First-principles data

crystal; space group; case; method; remark; result; expt.
Ta2CuAgS4; P3m1, trigonal; 2 + 2 superlattice; DFT (PBE); -; "crystallographic density Dx 7.886 g/cm^3; mean nearest-neighbour (NN) spacing 2.394 angstrom; a-axis lattice constant 3.364 angstrom; c 28.43 angstrom; average distance from Cu to its 4 nearest neighbors 2.314 angstrom; average distance from Ag to its 4 nearest neighbors 2.685 angstrom"; -
CoIr; R-3m, rhombohedral; 1 + 1 superlattice; AM05; not the ground state; net magnetic moment μ 0.95 μB/atom; -
WGaB; Cmcm, orthorhombic; -; PET-MAD-S 1.6 (machine-learned potential); -; bulk elastic modulus 231 GPa; -
Mg2Pt2TlHgSi2; P3m1, trigonal; 3 + 3 superlattice; DFT (PBE); -; D(E) averaged from about 0.4 eV below to about 0.4 eV above EF 0.363 states/eV per atom; -
BaSrZrSnO6; P4/mmm, tetragonal; 2 + 2 superlattice; DFT (PBE); doubtful: it includes the strain energy of another functional's geometry; formation energy per atom -2.65 eV per atom; -
Ta3Nb3C2N4; Pmm2, orthorhombic; 1 + 1 superlattice; DFT (PBE); -; D(E) averaged from about 0.4 eV below to about 0.4 eV above EF 0.383 states/eV per atom; -
Pt; -; -; DFT (PBE); -; "crystallographic density Dx 20.71 g/cm^3; mean nearest-neighbour (NN) spacing 2.807 angstrom; a-axis lattice constant 3.970 angstrom; average distance from Pt to its 12 nearest neighbors 2.807 angstrom"; density 21.5 g/cm³ (native platinum), a = 3.92 Å (cubic)
YAgMg; P63/mmc; -; AM05; -; D(E) averaged from about 0.4 eV below to about 0.4 eV above EF 0.791 states/eV per atom; -
Mg2CdZnSe2S2; Cm; 4 + 4 superlattice; GLLB-SC; doubtful; conduction-band effective mass 0.30 m_e; -
Ti2Nb2Si3Pd; Pmmm, orthorhombic; -; PET-OMAD-S (machine-learned potential); -; mean atomic volume 14.8 Å³ per atom; -
LaCuSn; P63/mmc; -; DFT (PBEsol); -; mean atomic volume 24.1 Å³ per atom; -
LaYRh2As2; Imm2; 1 + 1 superlattice; LAK; doubtful: it includes the strain energy of another functional's geometry; formation energy per atom -1.17 eV per atom; -